At the GGA-PBE level, a (110)-oriented surface of tetragonal ordered PbS₀.₅Se₀.₅ [P4/mmm] (9.0 Å film) (remark: doubtful: it includes the strain energy of another functional's geometry) shows a specific surface energy of 0.29 J/m^2. According to DFT-LDA, the (11-20) surface of Hg5S3Se2 [R3m] (4.2 Å film) (remark: doubtful: it includes the strain energy of another functional's geometry) has a specific surface energy of 0.26 J/m^2. Experiment gives Nb (Im-3m) a mean surface energy of 2.21 J/m² (at melting point, in vacuum, zero creep). According to GGA-PBEsol, a (111)-oriented surface of cubic Nb [Im3̄m] (9.4 Å film) has a specific surface energy of 2.69 J/m^2. At the DFT-LDA level, the (010) surface of PtPdGeSi [P21/m] (7.2 Å film) (remark: doubtful: it includes the strain energy of another functional's geometry) shows a specific surface energy of 1.74 J/m^2. Experiment gives TaC (phase not stated) a mean surface energy of 1.29 J/m² (1373 K). According to GGA-PBE, the (001) surface of rock-salt TaC [Fm-3m] (6.7 Å film) (remark: doubtful: it includes the strain energy of another functional's geometry) has a specific surface energy of 1.50 J/m^2. According to SevenNet-0 (machine-learned potential), a (001)-oriented surface of rock-salt CaSe [Fm3̄m] (5.9 Å film) has a specific surface energy of 0.32 J/m^2. At the AM05 level, a (112̄0)-oriented surface of hexagonal ordered W₀.₅Mo₀.₅Sb [P6̄m2] (3.6 Å film) (remark: doubtful: it includes the strain energy of another functional's geometry) shows a specific surface energy of 1.65 J/m^2. According to GGA-PBE, a (001)-oriented surface of tetragonal PdNiGe [P4/nmm] (18.6 Å film) (remark: doubtful: it includes the strain energy of another functional's geometry) has a specific surface energy of 0.99 J/m^2. At the GGA-PBE level, the (001) surface of ZrTi2N3 [Immm] (9.3 Å film) shows a specific surface energy of 2.67 J/m^2. At the PBE+D3(BJ) level, a (010)-oriented surface of orthorhombic B₅N₂P₃ [Imm2] (7.4 Å film) (remark: doubtful: it includes the strain energy of another functional's geometry) shows a specific surface energy of 2.14 J/m^2. At the DFT-LDA level, a (112̄0)-oriented surface of trigonal Mg₃SSe₂ [P3m1] (4.1 Å film) (remark: doubtful: it includes the strain energy of another functional's geometry) shows a specific surface energy of 0.51 J/m^2. At the GGA-PBE level, a (110)-oriented surface of tetragonal TiRu₂Cu [P4/mmm] (8.7 Å film) (remark: doubtful: it includes the strain energy of another functional's geometry) shows a specific surface energy of 2.03 J/m^2. At the GGA-PBE level, a (110)-oriented surface of monoclinic MnCoSb₄ [P2/m] (5.7 Å film) (remark: doubtful: it includes the strain energy of another functional's geometry) shows a specific surface energy of 0.68 J/m^2. According to GGA-PBE, a (112̄0)-oriented surface of trigonal TiNi₃Al₂ [P3̄m1] (4.1 Å film) (remark: doubtful: it includes the strain energy of another functional's geometry) has a specific surface energy of 1.87 J/m^2. According to GGA-PBEsol, a (100)-oriented surface of monoclinic InGaO₃ (19.1 Å film) has a specific surface energy of 0.50 J/m^2. According to GGA-PBE, a (100)-oriented surface of tetragonal WGeSi [I4mm] (6.6 Å film) has a specific surface energy of 2.27 J/m^2. According to r2SCAN meta-GGA, a (0001)-oriented surface of A-type Lu₂O₃ (11.5 Å film) (remark: doubtful: it includes the strain energy of another functional's geometry) has a specific surface energy of 1.00 J/m^2. According to GGA-PBE, a (001)-oriented surface of γ-LiFeO₂ (8.4 Å film) (remark: not the ground state) has a specific surface energy of 0.50 J/m^2. According to PET-MAD-S 1.6 (machine-learned potential), a (112̄0)-oriented surface of rhombohedral ordered AlP₀.₅Sb₀.₅ [R3m] (4.1 Å film) has a specific surface energy of 0.55 J/m^2. At the GGA-PBEsol level, a (110)-oriented surface of orthorhombic TiSiO₄ [Imm2] (9.7 Å film) shows a specific surface energy of 1.29 J/m^2. At the GGA-PBE level, a (110)-oriented surface of half-Heusler VFeSb (10.1 Å film) (remark: doubtful: it includes the strain energy of another functional's geometry) shows a specific surface energy of 1.81 J/m^2. According to GGA-PBEsol, a (001)-oriented surface of cubic PdSe₂ [Pa3̄] (9.4 Å film) has a specific surface energy of 0.35 J/m^2. According to GGA-PBEsol, the (100) surface of CoNiSi2 [P21] (13.2 Å film) has a specific surface energy of 2.15 J/m^2. At the GGA-PBEsol level, a (101̄0)-oriented surface of hexagonal MgS [P6₃mc] (3.5 Å film) shows a specific surface energy of 0.47 J/m^2.